Relaxed structures from a DFT study of Ru(EtCp)2 adsorbed on θ-TaN(0001), with a full layer of NH in the places of the next N

They can include metastable forms and reference structures, such as a clean host or a free molecule. Learned potentials proposed many of the starting structures, and made any amorphous part.

A slab (C14H30N48RuTa48), relaxed in vdW-DF2 with the first 36 atoms held:
141
Lattice="10.427 0 0 -5.2135 9.03 0 0 0 35.9555" pbc="T T F"
Ta 0 0 5.136
Ta 5.214 0 5.136
Ta 2.606 1.505 5.136
Ta 7.82 1.505 5.136
Ta 0 3.01 5.136
Ta 5.214 3.01 5.136
Ta -2.606 4.515 5.136
Ta 2.606 4.515 5.136
Ta 0 6.02 5.136
Ta 5.213 6.02 5.136
Ta -2.606 7.525 5.136
Ta 2.606 7.525 5.136
N 3.475 0 6.616
N 8.689 0 6.616
N 0.869 1.505 6.616
N 6.083 1.505 6.616
N -1.738 3.01 6.616
N 3.475 3.01 6.616
N 0.869 4.515 6.616
N 6.083 4.515 6.616
N -1.738 6.02 6.616
N 3.475 6.02 6.616
N -4.345 7.525 6.616
N 0.869 7.525 6.616
Ta 0 0 8.095
Ta 5.214 0 8.095
Ta 2.606 1.505 8.095
Ta 7.82 1.505 8.095
Ta 0 3.01 8.095
Ta 5.214 3.01 8.095
Ta -2.606 4.515 8.095
Ta 2.606 4.515 8.095
Ta 0 6.02 8.095
Ta 5.213 6.02 8.095
Ta -2.606 7.525 8.095
Ta 2.606 7.525 8.095
N 3.475 -0.001 9.566
N 0.868 1.504 9.566
N 6.082 1.504 9.566
N 3.475 3.01 9.566
N 8.688 3.009 9.566
N 0.869 4.514 9.566
N 6.082 4.515 9.566
N -1.738 6.02 9.566
N 3.475 6.019 9.566
N -4.345 7.525 9.566
N 0.868 7.524 9.566
N 3.475 9.029 9.566
Ta 2.605 1.504 11.063
Ta 7.819 1.503 11.065
Ta -0.001 3.008 11.064
Ta 5.213 3.01 11.064
Ta 2.605 4.514 11.067
Ta 7.819 4.514 11.063
Ta -0.001 6.019 11.065
Ta 5.212 6.019 11.065
Ta -2.608 7.524 11.065
Ta 2.605 7.523 11.066
Ta -0.001 9.029 11.064
Ta 5.212 9.028 11.066
N 3.475 -0.001 12.505
N 0.868 1.503 12.506
N 6.082 1.504 12.506
N 3.476 3.01 12.506
N 8.687 3.01 12.505
N 0.867 4.513 12.509
N 6.082 4.516 12.505
N -1.739 6.021 12.505
N 3.474 6.017 12.509
N 0.867 7.524 12.507
N 6.081 7.525 12.507
N 3.474 9.028 12.509
Ta 5.212 -0.001 14.009
Ta 2.606 1.503 14.004
Ta 7.819 1.502 14.011
Ta -0.002 3.004 14.008
Ta 5.215 3.011 14.006
Ta -2.608 4.518 14.005
Ta 2.603 4.511 14.019
Ta -0.001 6.018 14.01
Ta 5.211 6.02 14.01
Ta -2.609 7.526 14.012
Ta 2.604 7.52 14.012
Ta 5.209 9.028 14.016
N 3.477 0.002 15.26
N 0.876 1.504 15.258
N 6.081 1.506 15.261
N 3.482 3.001 15.257
N 8.683 3.017 15.252
N 0.858 4.513 15.261
N 6.082 4.517 15.256
N -1.739 6.022 15.261
N 3.478 6.019 15.266
N -4.343 7.526 15.265
N 0.865 7.528 15.259
N 3.473 9.029 15.265
H 3.475 0.009 16.278
H 0.933 1.52 16.273
H 6.079 1.503 16.278
H 3.524 2.957 16.271
H 8.654 3.053 16.264
H 0.8 4.497 16.275
H 6.077 4.52 16.272
H -1.744 6.035 16.279
H 3.5 6.029 16.283
H -4.34 7.526 16.283
H 0.861 7.545 16.274
H 3.463 9.022 16.282
H -0.734 1.871 17.543
H 2.42 4.187 17.488
H -1.887 4.397 18.016
H 0.514 6.137 18.118
H 2.754 7.323 18.105
H 6.6 2.775 18.175
C -0.694 1.911 18.62
C 2.431 4.125 18.564
H 6.084 4.423 18.573
H 1.452 8.42 18.587
C 6.719 3.592 18.894
C 2.009 7.523 18.88
H 3.701 2.313 18.959
C -2.224 4.029 18.992
H 0.52 0.092 19.133
C 1.054 6.312 19.056
C 3.114 3.133 19.345
C -0.029 0.96 19.465
C -1.323 2.907 19.451
C 1.785 5.053 19.457
H -2.141 4.87 19.688
Ru 0.907 2.994 19.79
H 0.299 6.553 19.812
H 2.541 7.744 19.809
H 6.35 3.245 19.863
C 2.901 3.442 20.731
C -0.243 1.357 20.828
C -1.04 2.552 20.818
C 2.083 4.621 20.799
H 3.295 2.893 21.572
H 0.12 0.842 21.703
H -1.384 3.09 21.688
H 1.758 5.115 21.702
